DFT results

formula  space group  method  (ρλ)_ab [10⁻¹⁶ Ω m²]  c-axis resistivity–mean free path product [10⁻¹⁶ Ω m²]
LuZnGa2  P4/mmm  r2SCAN  14.28  12.36